{"formula": "kotoite-type B2Co3O6", "case": "at 600 kelvin", "xc": "r2SCAN+U", "frequency ω at which the normalized cumulative κL of 100 nm grains reaches 50% [cm⁻¹]": 93, "frequency ω at which the normalized cumulative κL of 100 nm grains reaches 90% [cm⁻¹]": 303}
{"formula": "S3SbTl3", "sg": "R3m, No. 160", "xc": "r2SCAN meta-GGA", "no": 3.090, "index of refraction for c-polarized light": 2.860}
{"formula": "Ga2O5P", "sg": "P-1, No. 2", "case": "at 300 kelvin", "xc": "r2SCAN meta-GGA", "frequency ω at which the normalized cumulative κL of 100 nm grains reaches 50% [cm⁻¹]": 111, "frequency ω at which the normalized cumulative κL of 100 nm grains reaches 90% [cm⁻¹]": 373}
{"formula": "Bi2BrLuO4", "sg": "P4/mmm, No. 123", "case": "at 600 kelvin", "xc": "r2SCAN meta-GGA", "median speed of the phonons responsible for heat conduction along the hardest heat-flow direction [km s⁻¹]": 1.6, "median lifetime of the phonons responsible for heat conduction along the hardest heat-flow direction [ps]": 15}
{"formula": "MgTe", "sg": "R3m, No. 160", "xc": "r2SCAN+rVV10", "average self-force constant of Mg [N/m]": 81, "average self-force constant of Te [N/m]": 93}
{"formula": "SrCl2·2H2O", "sg": "C2/c, No. 15", "case": "n-type carriers", "xc": "HSE06 + SOC", "thermoelectric power (TEP) at 900 K with doping of 1e+18 per cubic centimetre [μV K⁻¹]": -518, "thermoelectric power (TEP) at 900 K with doping of 1e+19 per cubic centimetre [μV K⁻¹]": -322, "thermoelectric power (TEP) at 900 K with doping of 1e+20 per cubic centimetre [μV K⁻¹]": -143}
{"formula": "luzonite Ga3AlAs4", "sg": "P-43m", "case": "holes", "xc": "PBEsol on HSE06 bands + SOC", "total DOS mass md* at T = 300 K [m_0]": 0.67, "effective DOS N_eff (T = 300 K) [×10¹⁹ per cm³]": 1.4, "modelled thermoelectric power at 1 × 10¹⁸ carriers/cm³ and 300 K [μV K⁻¹]": 390, "modeled maximum power factor at 300 K [μW/(cm K²)]": 21, "high-frequency dielectric constant": 10.4, "εs": 12.4}
{"formula": "H6InNO6P2", "sg": "P63mc, No. 186", "xc": "HSE06 hybrid DFT", "high-frequency dielectric constant": 2.51, "index of refraction": 1.58, "Δn": 0.067, "reflectance R (hν < Eg)": 0.051, "electronic part of the polarisability (αel) [Å³ per formula unit]": 13.4}
{"formula": "BC4CuN4", "sg": "P-43m, No. 215", "xc": "HSE06 hybrid DFT", "high-frequency dielectric constant": 2.79, "index of refraction": 1.67, "Δn": 0.000, "reflectance R (hν < Eg)": 0.063, "electronic part of the polarisability (αel) [Å³ per formula unit]": 14.0}
{"formula": "CoGaMnTa", "sg": "F-43m, No. 216", "xc": "r2SCAN meta-GGA", "square of the largest thickness-shear coupling factor k [%]": 0.4, "maximum effective transverse piezoelectric coefficient e31,f [C/m²]": 0.53, "(e31,f²/ε)_max [GPa]": 0.56}
{"formula": "Ba2P2Se6", "sg": "P21/c, No. 14", "xc": "r2SCAN+rVV10", "average self-force constant of Ba [N/m]": 57, "average self-force constant of P [N/m]": 308, "average self-force constant of Se [N/m]": 115}
{"formula": "CaB2O4", "sg": "Pbcn", "xc": "HSE06 hybrid DFT", "high-frequency dielectric constant": 2.64, "index of refraction": 1.62, "Δn": 0.129, "reflectance R (hν < Eg)": 0.057, "electronic part of the polarisability (αel) [Å³ per formula unit]": 6.49}
{"formula": "BiF5N2", "sg": "Immm, No. 71", "case": "n-type carriers", "xc": "r2SCAN + SOC", "thermoelectric power (TEP) at 300 K with doping of 1e+18 per cubic centimetre [μV K⁻¹]": -563, "thermoelectric power (TEP) at 300 K with doping of 1e+19 per cubic centimetre [μV K⁻¹]": -366, "thermoelectric power (TEP) at 300 K with doping of 1e+20 per cubic centimetre [μV K⁻¹]": -180, "thermoelectric power (TEP) at 300 K with doping of 1e+21 per cubic centimetre [μV K⁻¹]": -60}
{"formula": "BiTe2", "sg": "C2/m, No. 12", "xc": "HSE06 + SOC", "intrinsic S at T = 300 K (DOS scattering model) [μV K⁻¹]": -201, "intrinsic S at T = 600 K (DOS scattering model) [μV K⁻¹]": -104, "intrinsic S at T = 900 K (DOS scattering model) [μV K⁻¹]": -64}
{"formula": "Li2O2", "sg": "P-6m2, No. 187", "xc": "r2SCAN meta-GGA", "remark": "signs depend on the cell's orientation", "linear electro-optic coefficient r22 [pm/V]": 1.81}
{"formula": "Sn3TeS8", "sg": "R-3m", "xc": "r2SCAN and r2SCAN+rVV10", "high-frequency dielectric constant": 8.21, "ionic dielectric constant": 17.3, "index of refraction": 2.87, "Δn": 0.836, "reflectance R (hν < Eg)": 0.233, "electronic part of the polarisability (αel) [Å³ per formula unit]": 48.0}
{"formula": "AgAsO4Zn", "sg": "I-4, No. 82", "xc": "r2SCAN + SOC", "Seebeck coefficient S of the undoped material at 900 K [μV K⁻¹]": -624}
{"formula": "AsIn3Se3", "sg": "Pmn21, No. 31", "case": "at 300 kelvin", "xc": "r2SCAN+rVV10", "frequency ω at which the normalized cumulative κL of 100 nm grains reaches 50% [cm⁻¹]": 43, "frequency ω at which the normalized cumulative κL of 100 nm grains reaches 90% [cm⁻¹]": 106}
{"formula": "Li6Nb2O7", "sg": "P-1", "case": "electrons", "xc": "HSE06 + SOC", "thermoelectric power (TEP) at 900 K with doping of 1e+18 per cubic centimetre [μV K⁻¹]": -637, "thermoelectric power (TEP) at 900 K with doping of 1e+19 per cubic centimetre [μV K⁻¹]": -460, "thermoelectric power (TEP) at 900 K with doping of 1e+20 per cubic centimetre [μV K⁻¹]": -268, "thermoelectric power (TEP) at 900 K with doping of 1e+21 per cubic centimetre [μV K⁻¹]": -116}
{"formula": "rhombohedral β-CCuNS", "xc": "r2SCAN meta-GGA", "centroid of the Cu-projected phonon DOS [cm⁻¹]": 123, "centroid of the C-projected phonon DOS [cm⁻¹]": 723, "centroid of the N-projected phonon DOS [cm⁻¹]": 557, "centroid of the S-projected phonon DOS [cm⁻¹]": 297}
{"formula": "monoclinic HfO2", "xc": "r2SCAN meta-GGA", "average ħω_LO [meV]": 80}
{"formula": "Mg3Sb2", "sg": "P-3m1", "case": "at 300 K", "xc": "r2SCAN+rVV10", "heat-carrier mean free path (median) [nm]": 7.7, "median heat-carrier speed [km s⁻¹]": 2.0, "median phonon scattering time for heat-carrying modes [ps]": 3.6}
{"formula": "CuHfS4Y", "sg": "Imma, No. 74", "xc": "r2SCAN + SOC", "remark": "The undoped crystal's own electrons and holes change the coefficient by 10 μV/K or more up to 10¹⁹ per cm³ at 600 K and up to 10²⁰ at 900 K, and the second set's often at heavier doping and lower temperature too. Those values, of which some even have their sign reversed, hang on the gap, and on giving electrons and holes the same relaxation time. r2SCAN usually makes a gap too narrow. HSE06 gives these bands a gap of 0.99 eV", "Seebeck coefficient S of the undoped material at 300 K [μV K⁻¹]": -159, "Seebeck coefficient S of the undoped material at 600 K [μV K⁻¹]": -104, "Seebeck coefficient S of the undoped material at 900 K [μV K⁻¹]": -88}
{"formula": "Zn8TeSe7", "sg": "F-43m", "case": "Se 3d5/2 core level", "xc": "HSE06 hybrid DFT", "binding energy relative to the valence band maximum [eV]": 52.74}
{"formula": "Mg2MnO2(BO3)", "sg": "Pbam", "xc": "r2SCAN+U", "net magnetization [Bohr magnetons per atom]": 0.0}
{"formula": "MnAlSi", "sg": "Pnma", "case": "at 300 K", "xc": "r2SCAN meta-GGA", "phonon thermal conductivity along the a axis [W/mK]": 22, "κL along b [W/mK]": 24, "κph ∥ c [W/mK]": 22}
{"formula": "In4S4Si", "sg": "Cc, No. 9", "case": "n-type carriers", "xc": "r2SCAN + SOC", "remark": "The undoped crystal's own electrons and holes change the coefficient by 10 μV/K or more up to 10¹⁸ per cm³ at 900 K, and the second set's often at heavier doping and lower temperature too. Those values hang on the gap, and on giving electrons and holes the same relaxation time. r2SCAN usually makes a gap too narrow. HSE06 gives these bands a gap of 1.18 eV", "thermoelectric power (TEP) at 300 K with doping of 1e+18 per cubic centimetre [μV K⁻¹]": -559, "thermoelectric power (TEP) at 300 K with doping of 1e+19 per cubic centimetre [μV K⁻¹]": -363, "thermoelectric power (TEP) at 300 K with doping of 1e+20 per cubic centimetre [μV K⁻¹]": -184, "thermoelectric power (TEP) at 300 K with doping of 1e+21 per cubic centimetre [μV K⁻¹]": -49}
{"formula": "WGe2", "sg": "I4/mmm", "xc": "r2SCAN meta-GGA", "λe-ph": 0.20, "percentage of the electron-phonon coupling constant λ from the three lowest branches [%]": 59, "superconducting critical temperature Tc [K]": 0.00, "Tc^aniso [K]": 0.00, "phonon-enhanced Sommerfeld coefficient [mJ/(K² mol of formula units)]": 1.5, "N(EF) for both spins [per eV per atom]": 0.17}
{"formula": "AsCa2O7P", "sg": "Cm, No. 8", "xc": "r2SCAN meta-GGA", "remark": "without LO-TO splitting", "ω_max(Γ) [cm⁻¹]": 1072}
{"formula": "As2O4Zn", "sg": "P42/mbc, No. 135", "xc": "r2SCAN meta-GGA", "one-dimensional r.m.s. amplitude of vibration of zinc atoms at 0 K [Å]": 0.045, "one-dimensional r.m.s. amplitude of vibration of arsenic atoms at 0 K [Å]": 0.041, "one-dimensional r.m.s. amplitude of vibration of oxygen atoms at 0 K [Å]": 0.061}
{"formula": "geikielite (MgO3Ti)", "xc": "r2SCAN meta-GGA", "dimensionless Fröhlich hole–LO-phonon coupling strength": 4.1, "electron polaron coupling constant α": 5.3}
{"formula": "Ba2S2Te2Zr", "sg": "I4/mmm, No. 139", "xc": "r2SCAN+rVV10", "average self-force constant of Ba [N/m]": 51, "average self-force constant of Zr [N/m]": 148, "average self-force constant of Te [N/m]": 67, "average self-force constant of S [N/m]": 106}